Calculated properties

a (112)-oriented Cu₄TiTe₄ surface (space group I-42m) (Ti-terminated, with 4 Te beneath, from the bulk band edges) was studied in r²SCAN, where its ionization potential equals 4.2 eV.